According to RPBE, RbYS2 [R-3m] has a hole effective mass (harmonic mean over directions) of 0.625 m0.
At the GGA-PBEsol level, PbPtF6 [R-3m] shows a heat of formation of -1.77 eV per atom.